## YbFe2Ge2 [I4/mmm, no. 139], (100) face, 3.9 Å slab
r2SCAN results
remark: 4f moments left out
density of states within about 0.2 eV of the Fermi energy: 0.529 states/eV per atom
spin polarization P close to the Fermi level: 17.40 %
maximum atom-resolved spin moment: 2.396 μ_B

## Ti5S4 [I4/m, no. 87]
MS1 results
density of states within about 0.2 eV of the Fermi energy: 0.760 states/eV per atom

## AgGa4Al3 [C2/m, no. 12]
HSE12s results
density of states within about 0.2 eV of the Fermi energy: 0.382 states/eV per atom

## Fe5Al4Si [P4/mmm], (101) surface, 11.0 Å film
PBEsol results
density of states within about 0.2 eV of the Fermi energy: 0.935 states/eV per atom
spin polarization P close to the Fermi level: -40.69 %
maximum atom-resolved spin moment: 2.741 μ_B

## LaAg2Zn [R-3m, no. 166]
optB88-vdW results
density of states within about 0.2 eV of the Fermi energy: 0.692 states/eV per atom
⟨vF⟩: 4.881 10⁵ m/s

## RuPt5Pd4 [P4/mmm, no. 123]
HSE06 results
density of states within about 0.2 eV of the Fermi energy: 1.144 states/eV per atom

## Ti3Ir2Pt [P4/mmm], (101) surface, 11.1 Å film
SOGGA results
density of states within about 0.2 eV of the Fermi energy: 0.917 states/eV per atom

## hafnium monoboride [Cmcm, no. 63]
PBEsol results
density of states within about 0.2 eV of the Fermi energy: 0.556 states/eV per atom
⟨vF⟩: 4.127 10⁵ m/s